Within MS-B86bl, tetragonal MgPd5Se (magnesium palladium selenide) in P4/mmm is found to have an average DOS within approximately ±0.2 eV of the Fermi level of 0.268 states/eV per atom. hexagonal YPtAl intermetallic in P-62m was studied in TM (remark: doubtful: the average over energy may be far from the value at the Fermi level itself, and can even change the other way), where its average DOS within approximately ±0.2 eV of the Fermi level equals 0.613 states/eV per atom. Within WC, Re2CoGa in F-43m (on the lattice of Mn2CoGa) is found to have an average DOS within approximately ±0.2 eV of the Fermi level of 0.533 states/eV per atom, an average Fermi velocity of 3.003 10⁵ m/s, a spin polarisation of the electronic states near the Fermi level of 5.19 % and a max. atomic spin moment ms of 1.154 μB. Within BLYP, CsCl-type ScPd is found to have an average DOS within approximately ±0.2 eV of the Fermi level of 0.720 states/eV per atom and an average Fermi velocity of 5.901 10⁵ m/s. Within DFT-LDA, Pt3Cd in Pm-3m (-1.6% biaxial strain in the (001) plane) is found to have an average DOS within approximately ±0.2 eV of the Fermi level of 0.862 states/eV per atom, an average Fermi velocity of 4.547 10⁵ m/s, a strain energy of 5.155 meV per atom and a direction-averaged in-plane stress σip (positive for tension) of -3.667 GPa. Within HSE06 hybrid DFT, In2Au3As5 in R3m is found to have an average DOS within approximately ±0.2 eV of the Fermi level of 0.454 states/eV per atom. Within MS2, Heusler LiPd2Ge in Fm-3m is found to have an average DOS within approximately ±0.2 eV of the Fermi level of 0.445 states/eV per atom and an average Fermi velocity of 7.184 10⁵ m/s. Within r2SCAN+rVV10, SnGe2Se6 in C2/m (remark: doubtful: it relaxed to a cell whose proportions differ from the given one's by over 8%) is found to have an average DOS within approximately ±0.2 eV of the Fermi level of 0.184 states/eV per atom, an isotropic shear modulus μ (Hill approximation) of 17.61 GPa, a VRH Young's modulus of 44.70 GPa and a νH of 0.269. Within MGGAC, orthorhombic VMoSi2 (vanadium molybdenum silicide) in Pmm2 is found to have an average DOS within approximately ±0.2 eV of the Fermi level of 0.572 states/eV per atom and an average Fermi velocity of 4.040 10⁵ m/s. MgTiGa6 in P4/mmm was studied in N12, where its average DOS within approximately ±0.2 eV of the Fermi level equals 0.391 states/eV per atom. Within r2SCAN meta-GGA, CsCl-type cobalt monosilicide (-0.75% biaxial strain in the (001) plane) (remark: doubtful: the average over energy may be far from the value at the Fermi level itself, and can even change the other way) is found to have an average DOS within approximately ±0.2 eV of the Fermi level of 0.489 states/eV per atom, an average Fermi velocity of 2.660 10⁵ m/s and a spin polarisation of the electronic states near the Fermi level of -64.97 %. Within DFT-LDA, cubic Ba2ZrFeO6 (barium zirconium iron oxide) in Fm-3m is found to have an average DOS within approximately ±0.2 eV of the Fermi level of 0.471 states/eV per atom, a spin polarisation of the electronic states near the Fermi level of -21.91 % and a max. atomic spin moment ms of 2.393 μB. Within WC, hexagonal LuCuSi (lutetium copper silicide) in P63mc (+1% biaxial strain in the (0001) plane) is found to have an average DOS within approximately ±0.2 eV of the Fermi level of 0.171 states/eV per atom, a strain energy of 2.410 meV per atom and a direction-averaged in-plane stress σip (positive for tension) of 2.297 GPa. Within vdW-DF-cx, cubic LaAg5 intermetallic in F-43m is found to have an average DOS within approximately ±0.2 eV of the Fermi level of 0.514 states/eV per atom. rhombohedral Ag5Sn intermetallic in R32 (+2.4% biaxial strain in the (10-10) plane) was studied in rVV10, where its average DOS within approximately ±0.2 eV of the Fermi level equals 0.268 states/eV per atom. Within AM05, orthorhombic Y2PdZnAl4 intermetallic in Amm2 is found to have an average DOS within approximately ±0.2 eV of the Fermi level of 0.359 states/eV per atom.